Computed values

the gas-phase reaction Al(C2H5)Br2 → AlBr2 + C2H5 was studied in r2SCAN+rVV10//PBE0-D3(BJ) (remark: not checked against measurements), where its enthalpy of reaction at 298 K equals 290.2 kJ/mol.